Computed values

Calculations on the F interstitial (F_i) in iridium oxide (IrO2) [No. 136] (most stable site, F next to 2 Ir and 6 O, F taken from F2 gas) with r2SCAN+rVV10 on rescaled r2SCAN geometries (remark: not checked against measurements) yield a dissolution energy neglecting zero-point vibrations of 1.69 eV and a dissolution energy with r2SCAN zero-point correction of 1.73 eV.
Calculations on the C interstitial (C_i) in cobalt aluminide (CoAl) [No. 221] (most stable site, C next to 2 Co and 4 Al, C taken from CH4 with release of H2) with r2SCAN+rVV10 on rescaled r2SCAN geometries (remark: not checked against measurements; run without spin, though r2SCAN would give the crystal moments) yield a dissolution energy neglecting zero-point vibrations of 5.03 eV and a dissolution energy with r2SCAN zero-point correction of 4.49 eV.
With r2SCAN on r2SCAN+rVV10 geometries, we obtain for one N2 molecule in SiO2 with an amorphous structure (at one cell's lowest site, centred 3.2 Å from the nearest atom of the undisturbed glass, closest contact N to O 3.16 Å) (remark: not checked against measurements; a learned potential made the glass) a solution energy E_sol (gas-phase reference, negative = bound) of -0.07 eV.
Calculations on an extra Ir atom in organosilicate glass (SiCOH) with two methyl groups to three Si (charge +1, Fermi level at mid-gap, mean over cells' lowest sites) with PBEsol on r2SCAN geometries (remark: not checked against measurements; the glass is a bond-switching model) yield a dissolution energy relative to bulk Ir of 4.52 eV and an incorporation energy relative to an isolated Ir atom of -3.86 eV.
With RPBE on r2SCAN geometries, we obtain for an extra Ag atom in amorphous Ta40W35Si25 (relaxed from the largest voids, mean over sites) (remark: not checked against measurements; a learned potential made the glass; the glass settled further at some sites) a dissolution energy relative to bulk Ag of 1.92 eV.
Calculations on an extra Ir atom in hydrogenated amorphous silicon nitride (SiN:H) with 20% H (charge +3, Fermi level at mid-gap, mean over cells' lowest sites) with HSE06 on r2SCAN geometries (remark: not checked against measurements; the glass is a bond-switching model; the glass settled further in some cells) yield an incorporation energy relative to an isolated Ir atom of -0.68 eV.
Calculations on Co on the N site (Co_N) in diniobium nitride (Nb2N) [No. 162] (the lowest of the inequivalent sites, rich limits set by the pure elements or spontaneous vacancies, ignoring other compounds) with RPBE on r2SCAN geometries (remark: not checked against measurements) yield an E_sol(Co), Nb-rich, μ_Co = E_bulk(Co) of 2.41 eV and an E_sol(Co), N-rich, μ_Co = E_bulk(Co) of 4.84 eV.
Calculations on an extra Ge atom in amorphous InGaZnO4 (charge +4, Fermi level at mid-gap, mean over cells' lowest sites) with PBEsol on r2SCAN geometries (remark: not checked against measurements; a learned potential made the glass) yield a dissolution energy relative to bulk Ge of -4.08 eV and an incorporation energy relative to an isolated Ge atom of -8.22 eV.
With RPBE on rescaled r2SCAN geometries, we obtain for N trapped at a vacancy of Cu in CuAl2 [I4/mcm] (N next to 4 Al, including the vacancy's formation, N taken from NH3 with release of H2, removed Cu referred to the pure element) (remark: not checked against measurements) a dissolution energy neglecting zero-point vibrations of 0.84 eV and a dissolution energy with r2SCAN zero-point correction of 0.44 eV.
Calculations on interstitial H in Ag [Fm-3m] (most stable site, H next to 6 Ag, H taken from H2 gas) with r2SCAN meta-GGA yield a dissolution energy neglecting zero-point vibrations of 0.74 eV and a solution energy E_sol including zero-point energy of 0.69 eV.
Calculations on interstitial Cl in Ta [Im-3m] (most stable site, Cl next to 6 Ta, Cl taken from HCl with release of H2) with r2SCAN meta-GGA (remark: not checked against measurements) yield a dissolution energy neglecting zero-point vibrations of 2.43 eV and a solution energy E_sol including zero-point energy of 2.45 eV.
With PBEsol on rescaled r2SCAN geometries, we obtain for the B–vacancy complex in ruthenium (Ru) [No. 194] (B next to 8 Ru, including the vacancy's formation, B taken from B2H6 with release of H2) (remark: not checked against measurements) a dissolution energy neglecting zero-point vibrations of 2.04 eV and a dissolution energy with r2SCAN zero-point correction of 1.65 eV.
Calculations on Co on Ta's site in Ta2C [P-3m1] with r2SCAN meta-GGA (remark: not checked against measurements) yield an E_sol(Co), μ_Co = E_bulk(Co), μ_Ta = E_bulk(Ta) of 2.89 eV.
With PBE0-D3(BJ) on r2SCAN+rVV10 geometries, we obtain for one Cl2 molecule in amorphous Si4O5N2 (at one cell's lowest site, centred 3.03 Å from the nearest atom of the undisturbed glass, closest contact Cl to O 2.96 Å) (remark: not checked against measurements; a learned potential made the glass; for the intact gas, which may also react with the glass) a solution energy E_sol (gas-phase reference, negative = bound) of -0.48 eV.
With r2SCAN on r2SCAN+rVV10 geometries, we obtain for one H2 molecule in TiSi2O6 with an amorphous structure (at one cell's lowest site, centred 3.09 Å from the nearest atom of the undisturbed glass, closest contact H to O 2.90 Å) (remark: not checked against measurements; a learned potential made the glass) a solution energy E_sol (gas-phase reference, negative = bound) of -0.05 eV.
With PBEsol on rescaled r2SCAN geometries, we obtain for the B interstitial (B_i) in copper (Cu) [No. 225] (most stable site, B next to 6 Cu, B taken from α-rhombohedral B) (remark: the same calculation in r2SCAN missed its lab check on heats of solution) a dissolution energy neglecting zero-point vibrations of 1.71 eV.
With PBE0-D3(BJ) on r2SCAN+rVV10 geometries, we obtain for one N2 molecule in a-Si:H (10% H, H12Si108 cell) (at one cell's lowest site, centred 2.48 Å from the nearest atom of the undisturbed glass, closest contact N to H 2.52 Å) (remark: not checked against measurements; a learned potential made the glass; for the intact gas, which may also react with the glass) a solution energy E_sol (gas-phase reference, negative = bound) of -0.19 eV.
With r2SCAN+rVV10, we obtain for one He atom in amorphous Nb2O5 (at one cell's lowest site, centred 3.05 Å from the nearest atom of the undisturbed glass, closest contact He to O 3.06 Å) (remark: not checked against measurements; a learned potential made the glass) a solution energy E_sol (gas-phase reference, negative = bound) of -0.05 eV and a zero-point energy correction to the solution energy of 0.02 eV.
Calculations on C bound to the Si vacancy in ruthenium monosilicide (RuSi) [No. 221] (C next to 1 Si and 4 Ru, including the vacancy's formation, C taken from diamond, removed Si referred to the pure element) with r2SCAN meta-GGA (remark: not checked against measurements) yield a dissolution energy neglecting zero-point vibrations of 2.91 eV.
With HSE06 on r2SCAN geometries, we obtain for an interstitial Ga impurity in hydrogenated silicon carbonitride dielectric (amorphous SiCN:H, [H] = 39 at.%) (charge +1, Fermi level at mid-gap, mean over cells' lowest sites) (remark: not checked against measurements; the glass is a bond-switching model; the glass settled further in some cells) an incorporation energy relative to an isolated Ga atom of -1.24 eV.
Calculations on Cu on the C site (Cu_C) in molybdenum monocarbide (MoC) [No. 187] with PBEsol on r2SCAN geometries (remark: not checked against measurements) yield a solution energy of Cu relative to bulk Cu and diamond of 5.54 eV.
Calculations on one H2 molecule in sp²-bonded a-BN (at one cell's lowest site, centred 3.05 Å from the nearest atom of the undisturbed glass, closest contact H to B 2.97 Å) with rev-vdW-DF2 on r2SCAN+rVV10 geometries (remark: not checked against measurements; the glass is a bond-switching model; for the intact gas, which may also react with the glass) yield a solution energy E_sol (gas-phase reference, negative = bound) of -0.18 eV.
With DD-PBE0 on r2SCAN geometries, we obtain for interstitial La in amorphous SiOCN containing 11% H (charge +2, Fermi level at mid-gap, mean over cells' lowest sites) (remark: not checked against measurements; the glass is a bond-switching model; charge or spin leaves the guest in some cells) an incorporation energy relative to an isolated La atom of -4.28 eV.
With PBEsol on r2SCAN geometries, we obtain for an interstitial Ru atom in Si-rich hydrogenated amorphous silicon nitride (a-SiN:H) containing 13 at.% H (charge +1, Fermi level at mid-gap, mean over cells' lowest sites) (remark: not checked against measurements; the glass is a bond-switching model) a dissolution energy relative to bulk Ru of 1.34 eV and an incorporation energy relative to an isolated Ru atom of -6.43 eV.
Calculations on interstitial K in amorphous SiBCN containing 8% H (charge +1, Fermi level at mid-gap, mean over cells' lowest sites) with r2SCAN+rVV10 on r2SCAN geometries (remark: not checked against measurements; the glass is a bond-switching model; the guest binds to a flaw of the glass in some cells; the glass settled further in some cells) yield a dissolution energy relative to bulk K of -1.89 eV and an incorporation energy relative to an isolated K atom of -2.81 eV.
Calculations on the H interstitial (H_i) in hafnium carbide (HfC) [No. 225] (most stable site, H next to 1 C, H taken from H2 gas) with r2SCAN+rVV10 on rescaled r2SCAN geometries (remark: not checked against measurements) yield a dissolution energy neglecting zero-point vibrations of 0.78 eV and a dissolution energy with r2SCAN zero-point correction of 0.95 eV.
With r2SCAN meta-GGA, we obtain for Ru on N's site in ZrN [Fm-3m] (remark: not checked against measurements) a dissolution energy of Ru with bulk Ru and N2 as reference states of 7.06 eV.
With PBEsol on r2SCAN geometries, we obtain for Al on the Ta site (Al_Ta) in Ta4N5 [No. 87] (rich limits set by the pure elements or spontaneous vacancies, ignoring other compounds) (remark: not checked against measurements) an E_sol(Al), Ta-rich, μ_Al = E_bulk(Al) of 0.74 eV and an E_sol(Al), N-rich, μ_Al = E_bulk(Al) of -2.09 eV.
Calculations on an extra Tl atom in hydrogenated amorphous silicon nitride (SiN:H) with 20% H (charge 0, mean over cells' lowest sites) with PBEsol on r2SCAN geometries (remark: not checked against measurements; the glass is a bond-switching model; the guest binds to a flaw of the glass in some cells) yield a dissolution energy relative to bulk Tl of 1.75 eV and an incorporation energy relative to an isolated Tl atom of -0.63 eV.
With r2SCAN meta-GGA, we obtain for interstitial N in RhAl [Pm-3m] (most stable site, N next to 2 Rh and 4 Al, N taken from NH3 with release of H2) (remark: not checked against measurements) a dissolution energy neglecting zero-point vibrations of 3.95 eV and a solution energy E_sol including zero-point energy of 3.53 eV.
With HSE06 on r2SCAN geometries, we obtain for one additional Ru atom in an H-free amorphous SiOC network with 9% C (charge +2, Fermi level at mid-gap, mean over cells' lowest sites) (remark: not checked against measurements; the glass is a bond-switching model) an incorporation energy relative to an isolated Ru atom of 0.07 eV.
With optB86b-vdW on r2SCAN geometries, we obtain for Fe on Al's site in TiAl3 [I4/mmm] (the lowest of the inequivalent sites) (remark: not checked against measurements) an E_sol(Fe), μ_Fe = E_bulk(Fe), μ_Al = E_bulk(Al) of 1.23 eV.